First-principles data

According to DFT-r2SCAN, Ta$_{2}$SiTe$_{4}$ [P2$_{1}$/c] has a density ρ of 7.81 g/cm^3, an energy above the convex hull of competing phases of -23 meV/atom and a cohesive energy of 4.69 eV/atom.
According to DFT-r2SCAN, ScPt$_{2}$Sn$_{2}$ [P6$_{3}$/mmc] has a density ρ of 10.49 g/cm^3, a cohesive energy of 5.23 eV/atom and a density of states at the Fermi level of 0.532 per eV per atom.